SrAg<sub>2</sub>SnSi (I4mm) / BLYP / DOS within ~0.2 eV of E<sub>F</sub>: 0.363 states/eV per atom
Ta2VC2Si (I4mm) / optB86b-vdW / DOS within ~0.2 eV of E<sub>F</sub>: 0.394 states/eV per atom
La<sub>2</sub>In<sub>3</sub>Ge (Pmm2) / AM05 (remark: doubtful) / DOS within ~0.2 eV of E<sub>F</sub>: 0.515 states/eV per atom
Ta<sub>3</sub>Ru<sub>4</sub>Cu (Pmmm) / r2SCAN meta-GGA / DOS within ~0.2 eV of E<sub>F</sub>: 0.289 states/eV per atom
PtCoNi<sub>2</sub>Si<sub>2</sub> (P4mm), at the lattice parameters of PtPdNi<sub>2</sub>Si<sub>2</sub> / DFT (PBEsol) / DOS within ~0.2 eV of E<sub>F</sub>: 0.629 states/eV per atom / electron spin polarization in an energy window around E<sub>F</sub>: -19.87 % / largest atomic spin magnetic moment: 0.167 μB
titanium digermanide (TiGe<sub>2</sub>) (I4/mmm) / r2SCAN meta-GGA / DOS within ~0.2 eV of E<sub>F</sub>: 0.880 states/eV per atom / mean Fermi velocity ⟨v<sub>F</sub>⟩: 4.585 10⁵ m/s
Cu<sub>3</sub>SbS<sub>4</sub> (P-43m) / DFT-LDA / DOS within ~0.2 eV of E<sub>F</sub>: 0.254 states/eV per atom
CrFeCoSi (F-43m) / r²SCAN-L (remark: doubtful) / DOS within ~0.2 eV of E<sub>F</sub>: 0.634 states/eV per atom / mean Fermi velocity ⟨v<sub>F</sub>⟩: 1.954 10⁵ m/s / electron spin polarization in an energy window around E<sub>F</sub>: 65.54 % / largest atomic spin magnetic moment: 2.498 μB
NbWMo<sub>2</sub> (P4/mmm) / DFT-LDA / DOS within ~0.2 eV of E<sub>F</sub>: 0.473 states/eV per atom / mean Fermi velocity ⟨v<sub>F</sub>⟩: 7.571 10⁵ m/s
Zr<sub>2</sub>AuC (P6<sub>3</sub>/mmc) / HISS / DOS within ~0.2 eV of E<sub>F</sub>: 0.712 states/eV per atom
LiNi<sub>7</sub> (Fm-3m), at the lattice parameters of PtNi<sub>7</sub> / r2SCAN meta-GGA / DOS within ~0.2 eV of E<sub>F</sub>: 0.941 states/eV per atom / electron spin polarization in an energy window around E<sub>F</sub>: -72.56 % / largest atomic spin magnetic moment: 0.778 μB
Rh<sub>2</sub>Sn<sub>3</sub>Ge (Fmm2) / BEEF-vdW / DOS within ~0.2 eV of E<sub>F</sub>: 0.448 states/eV per atom